First-principles data

Compound  System  Theory  Remark  Result
amorphous SiO2 with 4.1 OH per nm²  etch step (*O)SiF3 + H2O(g) → *OH + SiF3(OH)(g) (H2O breaking the last Si-O back bond; once the site has reacted with 1 HF), at a site where one Si atom starts bonded to F at 1.56, F at 1.57, F at 1.57, O at 1.59 Å, 1.45 nm² cell  ωB97M-V//r2SCAN+rVV10  r2SCAN+rVV10 missed its lab check on barriers; a higher saddle may lie on the way; one patch of a glass that a learned potential made; one site of one small amorphous model; the surface is metastable, as it has a lower form  barrier height measured from the adsorbed state 1.32 eV; E_TS relative to the separated reactants 0.57 eV; reverse barrier from the adsorbed products 1.15 eV
amorphous Si3N4 with surface densities of 4.3 NH2 and 4.3 NH per nm²  reaction N-H* + MoCl5 → N-MoCl4* + HCl at a full inhibitor layer of 1,2,4-triazole (bound by triazole + NH2* → C2H2N3* + NH3; 3.4 per nm²), less one molecule per cell,, slab cell with a surface area of 1.16 nm²  rev-vdW-DF2//r2SCAN+rVV10  not checked against measurements; an unconfirmed saddle; its edge-sharing tetrahedra may be unusually reactive; one patch of a glass that a learned potential made; the slab has a lower form  apparent activation energy relative to the separated reactants 0.07 eV; barrier height measured from the adsorbed state 1.54 eV; E_TS(inhibited) − E_TS(uninhibited), each at its best site 0.91 eV
gaseous ScCl  -  ωB97M(2)//PBE0-D3(BJ)  a ground state's spin is unsure  relative energy of the triplet state (singlet = 0) -2.6 kJ/mol
bare NiAl(110)  O atom (bonded to C and Si, and to Al of the surface; O-C 1.44 Å, O-Si 1.95 Å, O-surface Al 1.85 Å; one of 2 alike) of intact adsorbed Si(OEt)4, coverage 1.08 per nm²  r2SCAN ΔSCF on r2SCAN+rVV10 geometries  its lab check passed, but had no case like this; partly dissociated, with a bond stretched by over 18%  O 1s core-level binding energy relative to E_F (calibrated against one experimental peak) 531.70 eV